Simulation summary

| Crystal | Case | Method | Remark | Core-level C 1s binding-energy shift (relative to C bonded to O and Cr in gaseous Cr(CO)6, after adding the adsorbate-free surface's work function) [eV] | Initial-state part of the C 1s shift (relative to C bonded to O and Cr in gaseous Cr(CO)6, after adding the adsorbate-free surface's work function) [eV] | Final-state (screening) part of the C 1s shift (relative to C bonded to O and Cr in gaseous Cr(CO)6, after adding the adsorbate-free surface's work function) [eV] |
|---|---|---|---|---|---|---|
| bare (111)-oriented iridium surface | C atom (in C4CrO4; bonded to O and Cr, and to Ir of the surface) of reacted Cr(CO)6 (split into C4CrO4 (on Ir) and 2 × CO (on Ir)), coverage 0.98 × 10¹⁴ cm⁻² | r²SCAN ΔSCF on r²SCAN+rVV10 geometries | not checked against measurements; other products may be lower | -2.69 | 0.16 | -2.85 |